First-principles data

Compound & Symmetry & Method & V/N [Å³/atom] \\
\hline
ordered PbZr$_{0.5}$Ti$_{0.5}$O$_3$ & P4mm & DFT-r2SCAN & 13.8 \\